DFT results

r2SCAN+rVV10//rev-vdW-DF2 predicts that SiH3SiH adsorbed on Ni/Si-terminated NiSi(111) (remark: the same calculation in rev-vdW-DF2 missed its lab check; some starts fell apart, so it may be short-lived) has a ΔE_f [SiH4(g)/H2(g) reference] of -0.92 eV.
ωB97M-V/C-PCM//B3LYP-D4 predicts that the aqueous cleavage of the Si-Si bond of Si(SiH3)2(OH)-SiH3 (a cluster model of silicon) by water (4 further explicit waters, in pure water, associative path) (remark: this method missed its lab check; the change with temperature is unreliable) has a log10(k_Eyring/s⁻¹) per bond at 80 °C in pure water of -5.4 and a log10(k_Eyring/s⁻¹) per bond at 160 °C in pure water of -3.7.
HSE06 on r2SCAN geometries predicts that a Zn atom (bonded to 4 O at 1.92 to 2.05 Å) (the lower in coupling of 2 such) in amorphous Ga-Zn-O with Ga:Zn = 1:2 (melt-quench model no. 2, without defects) (remark: such values missed their lab check; a learned potential made the glass) has a C_Q(⁶⁷Zn) of -20.8 MHz.
DFT-PBEsol gives wurtzite AlN with Mg on 25% of the cation sites and W on 8.33% of the cation sites (stress-free, one quasi-random Al32Mg12W4N48 cell, single domain) (remark: not checked against measurements; the gap is narrow, which makes responses unsure) a piezoelectric coefficient e33 of 1.93 C/m2, a piezoelectric coefficient e31 of -0.56 C/m2, a piezoelectric coefficient e15 of -0.30 C/m2 and an effective e31 of a clamped film of -1.44 C/m2.
PBEsol + a Boltzmann size-effect model gives NiB (Cmcm) (averaged over orientations, single crystal with fully diffuse surfaces) (remark: not checked against measurements; its bulk resistivity comes from a calculation that missed its lab check) a 295 K resistivity of a square nanowire, 5 nm × 5 nm cross-section of 32.9 micro-ohm cm, a 295 K resistivity of a square nanowire, 10 nm × 10 nm cross-section of 21.3 micro-ohm cm, a 295 K resistivity of a square nanowire, 20 nm × 20 nm cross-section of 15.5 micro-ohm cm and a 295 K resistivity of a square nanowire, 50 nm × 50 nm cross-section of 12.1 micro-ohm cm.
DFT-r2SCAN predicts that P at the Σ = 9 (114)[1-10] symmetric tilt grain boundary in bcc Mo (replacing Mo, 1.19 solute atoms per nm²) has a minimum P-Mo internuclear distance of 2.48 Å, a Bader charge on the phosphorus solute of -1.21 e and a change in grain boundary normal expansion with respect to the clean boundary of -0.08 Å.
optB88-vdW//rev-vdW-DF2 predicts that the reaction RhCl* → Rh* + Cl* on Rh(111) (remark: the same calculation in rev-vdW-DF2 missed its lab check) has an E_a from the adsorbed reactant of 0.26 eV.
r2SCAN+rVV10 predicts that Zn-Hf co-doped wurtzite GaN with 16.7% Zn and 16.7% Hf on the cation sites (zero pressure, one Ga32Zn8Hf8N48 SQS) (remark: not checked against measurements) has a low-frequency dielectric constant for E ⊥ c, clamped cell of 10.72 and a clamped static relative permittivity along the c axis of 13.39.
harmonic transition-state theory on RPBE//rev-vdW-DF2 gives the reaction Ru(cymene)(chd)* → Ru(cyclo[C(CH(CH3)2)CHCHC(CH2)CHCH])(chd)* + H* on Ru(0001) precovered with 5.0 H per nm² (1.59 nm² cell, chd: 1,3-cyclohexadiene, cymene: p-cymene) (remark: the search may have missed a lower arrangement of the layer; any barrier to entering the layer is left out; may be too fast, as any rise to the separated fragments isn't counted) a common logarithm of the reaction probability per surface collision from the gas phase at 300 °C, layer blocking not included of -18.1.
DFT-r2SCAN gives polar orthorhombic Hf0.5Zr0.5O2 (space group Pca2₁) ((001) epitaxial film, +1% biaxial strain, alloy modeled by one Hf16Zr16O64 SQS) (remark: not checked against measurements) a unit-cell dimension a of 5.319 Å, a lattice constant b of 5.101 Å and a c-axis lattice parameter of 5.049 Å.
BEEF-vdW on rev-vdW-DF2 geometries predicts that an ordered monolayer of the thiol C8H18S (R-SH → RS* + H*, R = octyl, H* on a surface anion) on bare rutile SnO2(110) (2-molecule cell, 4.66 molecules/nm²) (remark: this kind of calculation missed its lab check; sensitive to the slab's thickness; such changes were mostly too negative; the slab's gap closes, so charge may pass between its sides) has a coating-induced work function change Δφ from the vacuum level shift under flat-band conditions of -2.48 eV.
r2SCAN-D4/SMD//B3LYP-D4 with no outer waters predicts that the aqueous conversion of [Ca(NH3)(H2O)7]²⁺ (square antiprismatic, singlet) to [Ca(NH3)(H2O)6]²⁺ (capped octahedral, singlet) (balanced by liquid water) (remark: not checked against measurements) has a standard Gibbs free energy change at 25 °C of 4.9 kJ/mol.
HSE06//r2SCAN+rVV10 predicts that the removal of one surface atom as ZnCl2(g) on rearranged OH-terminated amorphous InGaZnO4 with 3.4 OH/nm² replaced by Cl (surface area of 1.16 nm² per cell) (remark: not checked against measurements; a rebuilt layer, which a real surface needn't reach; an upper bound; one patch of a glass that a learned potential made) has an energy cost of removal at the easiest site found, with any ligands abstracted from the surface of 3.31 eV.
PW6B95-D3(BJ)//ωB97X-D3(BJ) predicts that the ligand-exchange reaction WF6 + Al(N(CH3)2)3 → W(N(CH3)2)F5 + Al(N(CH3)2)2F in the gas phase (remark: not checked against measurements) has a relative enthalpy ΔH of the singlet TS in step 1 of 2 at 298 K (separated reactants as zero) of -11.8 kJ/mol.
PBEsol (partly with r2SCAN force constants) + T-matrix and Boltzmann transport predicts that the point defect Mo_Ga in corundum-type gallia (direction-averaged, q = +3, n_def = 1e20 cm⁻³, carrier-phonon scattering not included) (remark: the same calculation in r2SCAN missed its lab check on dopants that give free carriers; the defect's scattering is probably a little low; the change in the bonds probably reaches beyond the atoms calculated) has a lattice contribution to thermal conductivity at 300 K including boundary scattering with L_b = 20 nm of 4.91 W m⁻¹ K⁻¹, a lattice contribution to thermal conductivity at 300 K including boundary scattering with L_b = 100 nm of 7.16 W m⁻¹ K⁻¹ and a lattice contribution to thermal conductivity at 300 K including boundary scattering with L_b = 1000 nm of 10.3 W m⁻¹ K⁻¹.
rev-vdW-DF2 gives SiBr3I* → SiBr3* + I* on the Si-terminated C54-TiSi2(111) surface (remark: not checked against measurements) an energy of reaction with all species adsorbed separately of -1.26 eV.
DFT-HSE06 predicts that the point defect Ti_Zr in monoclinic zirconium oxide (charge +1, spin 1/2, about C1 symmetry, nucleus: Zr with 7 O at 2.04 to 2.26 Å, 2.26 Å from the atom with the most spin) (remark: a lower, rearranged state exists) has an atomic spin population (Voronoi partitioning) of -0.010 electrons, a spin-up minus spin-down s occupation in the atom's PAW sphere of -0.002 electrons, an atomic p spin population ρ_p (PAW sphere) of -0.001 electrons and a N_d↑ − N_d↓ in the atom's PAW sphere of -0.008 electrons.
ωB97X-D3(BJ) gives the reactant complex (RC) for the insertion reaction CuCl + SiF2 → Cu(SiClF2) in the gas phase (spin singlet) a S_rel (298 K, 1 bar, separated reactants as zero) of -143.9 J/(mol K) and a Σq_Hirshfeld (atoms of reactant 1) of -0.14 e.
DFT (LDA) gives Ruddlesden-Popper Ba3Hf2O7 ((001) film at 0% biaxial strain, space group I4/mmm, the ideal Ruddlesden-Popper cell's axes a ≤ b) (remark: not checked against measurements) a length of lattice vector a of 4.124 Å, a lattice parameter b of 4.124 Å, a c-axis lattice constant of 21.445 Å, a formula unit volume V_fu of 182.32 Å3 and an avg. ∠M–X–M (X = anion linking MX₆ octahedra) of 178.8 degrees.
optB88-vdW//r2SCAN+rVV10 gives the reaction O-[C4H12NSi]* + Hf(NEtMe)4 → O-Hf(NEtMe)3* + [C4H12NSi]NEtMe (Hf(NEtMe)4 = tetrakis(ethylmethylamido)hafnium) at a full inhibitor layer of bis(dimethylamino)dimethylsilane (bound by SiMe2(NMe2)2 + H* → SiC4H12N* + C2H7N; 1.7 per nm²), less one molecule per cell, on amorphous HfO2 surface bearing 6.7 OH groups per nm² (A = 1.19 nm² per cell) (remark: not checked against measurements; crowded by its periodic images; from a constrained structure, not a true saddle; one patch of a glass that a learned potential made) an activation energy E_a referenced to the adsorbed state of 1.47 eV.
RPBE on rescaled r2SCAN geometries gives the point defect F_i in wolfram (W) (Pm-3n) (energetically favored site, fluorine surrounded by 5 W, supplied by HF decomposition giving off H2) (remark: not checked against measurements) a solution energy without ZPE correction of 5.22 eV and an impurity solution energy after r2SCAN zero-point correction of 5.18 eV.
r2SCAN+rVV10 predicts that a surface Ru atom (bonded to 6 Al and 4 Ru, and to W and Cl of the adsorbate; 0.2 Å above the adsorbate-free surface's top heavy atom; one of 2 alike) beside reacted WCl5 (split into Cl3W (on Al and Ru) and 2 × Cl (on Al and Ru)) on bare RuAl(110) surface (adsorbed at an areal density of 1.00/nm²) (remark: other products may be lower) has a shortest Ru–Al bond of 2.57 Å, a longest Ru–Al bond length of 2.76 Å, a shortest Ru–Ru bond length of 2.90 Å, a longest Ru–Ru bond length of 3.09 Å, a length of the Ru-W bond to the adsorbed species of 2.35 Å and a length of the Ru-Cl bond to the adsorbed species of 2.62 Å.
DD-PBE0 gives oxygen vacancy (V_O) in amorphous indium gallium zinc oxide with In:Ga:Zn = 1:2:1 (171-atom cell, configuration 8) (remark: a learned potential made the glass; not checked against measurements; corrected for the glass's own relaxation) a +2/0 transition level depth below the conduction band edge, from the global-minimum site of each charge state of 0.52 eV.
a collision-limit estimate on PBE0-D3(BJ) predicts that the gas-phase reaction Ru(tBu-amd)2(CO)2 → Ru(tBu-amd)(CO)2 + tBu-amd (tBu-amd: N,N'-di-tert-butylacetamidinato) (remark: not checked against measurements) has an upper-bound log10 k(p→∞) at 200 °C, with k in s⁻¹ of -9.3, an upper-bound log10 k(p→∞) at 300 °C, with k in s⁻¹ of -3.5 and an upper-bound log10 k(p→∞) at 400 °C, with k in s⁻¹ of 0.5.